Calculated properties

GaN with SiO2 films on its polar faces, O vacancy (charge +2; 4.4 Å into the amorphous SiO2 from the interface at the Ga face (0001) of GaN; nearest its centre are O at 0.2 Å, Si at 1.5 Å and Si at 1.8 Å) in a stack
functional: PBEsol on HSE06 geometries
remark: atoms' shifts narrowly missed their lab check; one small model of the interface; includes a wider rearrangement of the stack; atoms move off their sites; the defect has rebonded away from its first site
defect-induced initial-state O 1s binding-energy shift for one atom 2.8 Å from the defect center (3rd highest value among 3 site types at that distance): 0.63 eV
initial-state O 1s BE shift due to the defect for the atom with the 2nd highest of 3 distinct values 2.8 Å from its center: 0.85 eV
defect-induced initial-state O 1s binding-energy shift for one atom 2.8 Å from the defect center (highest value among 3 site types at that distance): 2.38 eV
defect-induced initial-state ΔEB(O 1s) for one atom at a distance of 3.3 Å from the defect center: 0.61 eV
initial-state Si 2p BE shift due to the defect for the atom with the lower of 2 distinct values 3.6 Å from its center: 0.37 eV
defect-induced Si 2p BE shift without final-state effects (one atom 3.6 Å from the defect center, higher signed value of the 2 site types there): 0.95 eV

TiN(001)/a-HfO2/a-SiO2/TiN(001) with 1.7 nm⁻² of excess O, La on Hf's site (2.9 Å into the amorphous HfO2 from the electrode's outer plane; nearest its centre are La at 0.0 Å, O at 2.2 Å and O at 2.3 Å) in a stack
functional: PBEsol on r2SCAN geometries
remark: atoms' shifts narrowly missed their lab check; one small model of the interface; includes a wider rearrangement of the stack
defect-induced initial-state ΔEB(O 1s) for one atom at a distance of 2.2 Å from the defect center: -0.43 eV
initial-state O 1s BE shift due to the defect for the atom with the lower of 2 distinct values 2.3 Å from its center: -0.40 eV
defect-induced O 1s BE shift without final-state effects (one atom 2.3 Å from the defect center, higher signed value of the 2 site types there): -0.20 eV
defect-induced initial-state ΔEB(O 1s) for one atom at a distance of 2.4 Å from the defect center: -0.32 eV
initial-state O 1s BE shift due to the defect for the atom with the lower of 2 distinct values 2.5 Å from its center: -0.31 eV
defect-induced O 1s BE shift without final-state effects (one atom 2.5 Å from the defect center, higher signed value of the 2 site types there): -0.01 eV

amorphous HfO2 on amorphous InGa3Zn2O8, O vacancy with added N (charge 0; spin moment 1 μB; 6.4 Å into the amorphous InGa3Zn2O8 from the interface; nearest its centre are N at 0.0 Å, Ga at 1.9 Å and Ga at 1.9 Å) in a stack
functional: PBEsol on HSE06 geometries
remark: atoms' shifts narrowly missed their lab check; one small model of the interface
mean defect-induced chemical shift of the oxygen 1s binding energy (initial state, 2 atoms at 3.2 Å from the defect centre): -0.07 eV
defect-induced initial-state ΔEB(Ga 2p) for one atom at a distance of 3.2 Å from the defect center: 0.04 eV
initial-state O 1s BE shift due to the defect for the atom with the lower of 2 distinct values 3.3 Å from its center: -0.19 eV
defect-induced O 1s BE shift without final-state effects (one atom 3.3 Å from the defect center, higher signed value of the 2 site types there): -0.04 eV
mean defect-induced chemical shift of the zinc 2p binding energy (initial state, 2 atoms at 3.4 Å from the defect centre): -0.01 eV

bilayer of a-HfO2 on top of a-Al2O3, interstitial H (charge +1; 1.9 Å into the amorphous Al2O3 from the interface; nearest its centre are H at 0.0 Å, O at 1.0 Å and O at 2.3 Å) in a stack
functional: PBEsol on HSE06 geometries
remark: atoms' shifts narrowly missed their lab check; one small model of the interface
defect-induced O 1s BE shift without final-state effects (one atom 3.3 Å from the defect center, higher signed value of the 2 site types there): 0.76 eV
defect-induced initial-state ΔEB(Hf 4f) for one atom at a distance of 3.4 Å from the defect center: 0.21 eV
defect-induced initial-state ΔEB(O 1s) for one atom at a distance of 3.4 Å from the defect center: 0.17 eV